First-principles data

According to the study of a defect (r2SCAN+rVV10, against HSE06's band edges), a Ge substitutional on Se in MgZnSe2 (space group P-4m2, #115) has a defect formation energy at mid-gap under the most favorable growth conditions of 2.82 eV. At the the study of a defect (r2SCAN, against HSE06's band edges, with one trapped carrier's self-interaction removed) level, a Mg-on-Si antisite in forsterite (dimagnesium silicate) shows a defect formation energy at mid-gap under the most favorable growth conditions of 2.38 eV. At the the study of a defect (r2SCAN, against HSE06's band edges, with one trapped carrier's self-interaction removed) level, a Sc substitutional on Ti in BaSr3Ti4O12 (space group I4mm, #107) shows a defect formation energy at mid-gap under the most favorable growth conditions of 0.12 eV. At the the study of a defect (r2SCAN+rVV10, against HSE06's band edges) level, interstitial Zn in BaBi2O4 (space group C2/m) shows a defect formation energy at mid-gap under the most favorable growth conditions of 0.72 eV and an interstitial formation energy at mid-gap (elemental reference) of -0.32 eV. According to the study of a defect (r2SCAN, against HSE06's band edges), a Pt substitutional on Sc in La3Sc5O12 (space group Ia-3d, #230) has a defect formation energy at mid-gap under the most favorable growth conditions of 1.41 eV. According to the study of a defect (r2SCAN, against HSE06's band edges, with one trapped carrier's self-interaction removed), an Y-on-Sc antisite in Y3ScO6 (space group R-3, #148) has a defect formation energy at mid-gap under the most favorable growth conditions of 0.05 eV and a ΔH_f of the defect at E_F = E_VBM + E_g/2 on its energetically preferred site, in its most favorable growth limit of 0.05 eV. At the the study of a defect (r2SCAN, against HSE06's band edges) level, interstitial Co in zinc-blende cadmium(II) sulfide shows a defect formation energy at mid-gap under the most favorable growth conditions of 1.02 eV and an interstitial formation energy at mid-gap (elemental reference) of 1.02 eV. At the the study of a defect (r2SCAN, against HSE06's band edges) level, interstitial Zn in BaSi4O9 (space group P321, #150) shows a defect formation energy at mid-gap under the most favorable growth conditions of 2.37 eV and an interstitial formation energy at mid-gap (elemental reference) of 2.37 eV. According to the study of a defect (r2SCAN+rVV10, against HSE06's band edges), Cd on As's site in Ge2As2Se5 (space group P-3m1) has a defect formation energy at mid-gap under the most favorable growth conditions of -0.49 eV and a ΔH_f of the defect at E_F = E_VBM + E_g/2 on its energetically preferred site, in its most favorable growth limit of -0.49 eV. According to the study of a defect (r2SCAN, against HSE06's band edges), a Mn substitutional on P in beryllium diphosphide (space group C2/c, #15) has a defect formation energy at mid-gap under the most favorable growth conditions of 2.70 eV. At the the study of a defect (r2SCAN, against HSE06's band edges) level, Be on Bi's site in Bi2TeO6 (space group Cmce) shows a defect formation energy at mid-gap under the most favorable growth conditions of 2.79 eV. At the the study of a defect (r2SCAN, against HSE06's band edges) level, interstitial H in α-strontium metatantalate shows a defect formation energy at mid-gap under the most favorable growth conditions of -0.34 eV. At the the study of a defect (r2SCAN+rVV10, against HSE06's band edges) level, interstitial Na in SrSbSe2F (space group P4/nmm, #129) shows a defect formation energy at mid-gap under the most favorable growth conditions of 0.53 eV and an interstitial formation energy at mid-gap (elemental reference) of -1.48 eV. According to the study of a defect (r2SCAN, against HSE06's band edges), interstitial H in Ba2CdAs2 (space group Cmc21, #36) has a defect formation energy at mid-gap under the most favorable growth conditions of 1.07 eV. According to the study of a defect (r2SCAN, against HSE06's band edges), interstitial Ag in Ca6Ge2O (space group P21/c, #14) has a defect formation energy at mid-gap under the most favorable growth conditions of 1.83 eV and an interstitial formation energy at mid-gap (elemental reference) of 1.11 eV. According to the study of a defect (r2SCAN+rVV10, against HSE06's band edges), interstitial Ni in GeAs2Se4 (space group R-3m) has a defect formation energy at mid-gap under the most favorable growth conditions of 1.08 eV and an interstitial formation energy at mid-gap (elemental reference) of 0.18 eV. According to the study of a defect (r2SCAN, against HSE06's band edges), interstitial Cl in Bi2Mg4O9 (space group P-3c1, #165) has a defect formation energy at mid-gap under the most favorable growth conditions of 4.72 eV and a mid-gap formation enthalpy ΔH_f of the Cl interstitial (Δμ_Cl = 0 relative to the element) of 3.52 eV. At the the study of a defect (r2SCAN+rVV10, against HSE06's band edges) level, interstitial Li in wurtzite indium(III) arsenide (space group P63mc, #186) shows a defect formation energy at mid-gap under the most favorable growth conditions of -0.02 eV and an interstitial formation energy at mid-gap (elemental reference) of -0.95 eV. At the the study of a defect (r2SCAN+rVV10, against HSE06's band edges) level, an In substitutional on Ge in Ge4Se9 (space group Pca21, #29) shows a defect formation energy at mid-gap under the most favorable growth conditions of 0.49 eV. At the the study of a defect (r2SCAN+rVV10, against HSE06's band edges) level, interstitial Ni in monoclinic gallium(II) telluride (space group C2/m, #12) shows a defect formation energy at mid-gap under the most favorable growth conditions of 1.00 eV and an interstitial formation energy at mid-gap (elemental reference) of 0.74 eV. According to the study of a defect (r2SCAN, against HSE06's band edges, with one trapped carrier's self-interaction removed), interstitial Zn in germanium(IV) sulfide (space group I-42d, #122) has a defect formation energy at mid-gap under the most favorable growth conditions of 1.68 eV and an interstitial formation energy at mid-gap (elemental reference) of 0.30 eV. At the the study of a defect (r2SCAN, against HSE06's band edges) level, interstitial H in Al2AsP (space group P-4m2, #115) shows a defect formation energy at mid-gap under the most favorable growth conditions of 1.86 eV. According to the study of a defect (r2SCAN, against HSE06's band edges, with one trapped carrier's self-interaction removed), a N substitutional on O in YCuW2O8 (space group P2/c, #13) has a defect formation energy at mid-gap under the most favorable growth conditions of 2.46 eV. According to the study of a defect (r2SCAN, against HSE06's band edges), interstitial Mn in MgAl2GeN4 (space group I-42m) has a defect formation energy at mid-gap under the most favorable growth conditions of 5.09 eV and an interstitial formation energy at mid-gap (elemental reference) of 4.61 eV. According to the study of a defect (r2SCAN+rVV10, against HSE06's band edges, with one trapped carrier's self-interaction removed), a Cu substitutional on Zn in Cd4ZnTe5 (space group R3m, #160) has a defect formation energy at mid-gap under the most favorable growth conditions of 0.14 eV. At the the study of a defect (r2SCAN, against HSE06's band edges, with one trapped carrier's self-interaction removed) level, a Rb substitutional on Ba in BaSr2O3 (space group P-3m1, #164) shows a defect formation energy at mid-gap under the most favorable growth conditions of -0.61 eV and a ΔH_f of the defect at E_F = E_VBM + E_g/2 on its energetically preferred site, in its most favorable growth limit of -0.61 eV. At the the study of a defect (r2SCAN, against HSE06's band edges) level, Nb on Cu's site in Cu2ZnSiSe2S2 (space group C2) shows a defect formation energy at mid-gap under the most favorable growth conditions of 4.09 eV. At the the study of a defect (r2SCAN+rVV10, against HSE06's band edges) level, interstitial Zn in Bi3O2S3 (space group I4/mmm, #139) shows a defect formation energy at mid-gap under the most favorable growth conditions of 1.64 eV and an interstitial formation energy at mid-gap (elemental reference) of 0.10 eV. According to the study of a defect (r2SCAN, against HSE06's band edges), a Se substitutional on N in pyrite-type SiN2 has a defect formation energy at mid-gap under the most favorable growth conditions of 8.38 eV. According to the study of a defect (r2SCAN+rVV10, against HSE06's band edges), interstitial Pd in Ag2GeSe2S (space group Cmc21, #36) has a defect formation energy at mid-gap under the most favorable growth conditions of 0.87 eV and an interstitial formation energy at mid-gap (elemental reference) of 0.22 eV. At the the study of a defect (r2SCAN+rVV10, against HSE06's band edges, with one trapped carrier's self-interaction removed) level, a Ge substitutional on As in Ba3TaAs3O (space group Pnma, #62) shows a defect formation energy at mid-gap under the most favorable growth conditions of 1.13 eV and a ΔH_f of the defect at E_F = E_VBM + E_g/2 on its energetically preferred site, in its most favorable growth limit of 1.13 eV. According to the study of a defect (r2SCAN, against HSE06's band edges, with one trapped carrier's self-interaction removed), an Ag substitutional on Al in zinc-blende aluminium phosphide (space group F-43m, #216) has a defect formation energy at mid-gap under the most favorable growth conditions of 2.00 eV.